First-principles data

| crystal | space group | method | remark | result |
|---|---|---|---|---|
| monoclinic YPmCl3 | C2/m, #12 | r2SCAN+rVV10 shifted to the HSE06 gap | 4f levels left out | calculated absorption edge offset above Eg 0.13 eV; E_onset (direct absorption, α = 10/μm) 1.43 eV; α_dir(589 nm) 35 per μm; η_max of an ideal 0.5 μm thick solar cell (direct transitions only) 28.6 % |
| tetragonal Ga2Cu2Hf | I4/mmm, #139 | r2SCAN | - | magnitude of e²qQ/h at the Cu site 1.74 MHz; highest NQR transition frequency for Cu 0.870 MHz; Vzz at the Ga nucleus 1.84 ×10²¹ V/m²; η of the EFG at Ga 0.00; magnitude of e²qQ/h at the Ga site 7.62 MHz; highest NQR transition frequency for Ga 3.81 MHz |
| trigonal TiTlNaCl6 | P312, #149 | r2SCAN+rVV10 | - | formation energy per atom -1.79 eV/atom |
| Ca2Pt4Sn3Bi | P-4m2 | r2SCAN | - | plasma frequency ωp 4.62 eV; rms electron group velocity at EF 6.74 ×10⁵ m/s; bulk resistivity × electron mean free path 16.1 ×10⁻¹⁶ Ω m²; min. plasma freq. 2.80 eV; largest principal value of ωp 5.30 eV; figure of merit ρλ along the optimal transport axis 12.0 ×10⁻¹⁶ Ω m² |